barium cobalt oxide (BaCo2O4) in P2_1/m, temperature: 300 / r²SCAN+U / Λ50 (r2SCAN+U phonon BTE, 300 K): 29.8 nm